Crystal & Theory & Remark & Transition-state energy for penetration relative to the free atom [eV] & ΔE_TS for passing through the sheet (ref. adatom on pristine sheet) [eV] \\
\hline
single W atom on free-standing monolayer 1H-MoS2 with a V_MoS6 vacancy complex (one Mo and its six S neighbours missing) & HSE06+rVV10 on r2SCAN+rVV10 geometries & the same calculation in r2SCAN+rVV10 missed its lab check; includes a lasting relaxation of the sheet; the empty opening is metastable & -7.57 & -5.73 \\